Computed values

formula, symmetry, theory, remark, net magnetic moment [μB per atom]
In2S3, R-3c, r2SCAN, -, 0.00
NaGaTe2, I4/mcm, r2SCAN+rVV10, -, 0.00
V3Mn3Si2, R3m, r2SCAN, -, 0.50
Ag₂CuAsTe₄, No. 82, r2SCAN+rVV10, -, 0.00
Dy6C3S2, C2/m, r2SCAN, 4f moments left out; the magnetic order is undecided, 0.08
In₃VO₇, No. 63, r2SCAN+U, -, 0.00
zinc-blende GeSi, F-43m, r2SCANh, -, 0.00
CaY₂Te₄, No. 12, r2SCAN+rVV10, -, 0.00